Computed values

Crystal; Space group; Case; Method; Result
Cs2Zn3N2Se; P6/mmm; at 4.5 GPa; PBE; cell volume per atom 26 Å3/atom
FeCr3O6; R3; -3% biaxial strain in the (0001) plane; mBJ; net magnetization 0.2 μB per atom